Calculations on a primary Te recoil in antimony telluride (tetradymite structure, bonded to 3 Sb, 140-atom cell at 0 K, at r2SCAN+rVV10's lattice, kicked along [0.68 -1 0.32 0.05], 28° from pointing at a bonded neighbour, on a line that passes 1.2 Å from the Te atom 4.1 Å ahead, one trajectory after a recoil of 18.8 eV) with r2SCAN molecular dynamics yield a PKA kinetic energy at t = 885 fs of 0.18 eV.